Calculated properties

Calculations on a two-dimensional structure of LaBrI2 with DFT-r2SCAN yield an E_vac − E_VBM of 6.58 eV.